First-principles data

According to DFT (PBE), LaBiCuS4 (space group I4mm) (at 15 GPa) has a density of states within about 0.2 eV of the Fermi level of 0.136 states/eV per atom.
At the DFT (PBEsol) level, PbZnSSe (space group R3m, No. 160) shows a density of states within about 0.2 eV of the Fermi level of 0.036 states/eV per atom.
At the r2SCAN+rVV10 level, RuNi3Si2 (space group P-3m1) (remark: doubtful: the average over energy may be far from the value at the Fermi level itself, and can even change the other way) shows a density of states within about 0.2 eV of the Fermi level of 0.573 states/eV per atom.
According to LDA (VWN), AgSbSe2 (silver antimony selenide) (space group R-3m, No. 166) (constrained to the AgAsSe2 lattice) has a density of states within about 0.2 eV of the Fermi level of 0.204 states/eV per atom and a mean Fermi velocity of 6.322 10⁵ m/s.